DFT results

GGA-PBE predicts that Heusler Pd2TiSn (Fm-3m) has a ΔHf of -0.6 eV per atom.